First-principles data

At the r2SCAN with semicore states level, an O atom (bonded to 3 In and 1 Ga at 1.98 to 2.24 Å) in amorphous InGaZnO4 (defect-free, quenched sample 5) (remark: such values missed their lab check; a learned potential made the glass) shows a NQCC C_Q for ¹⁷O of 2.09 MHz.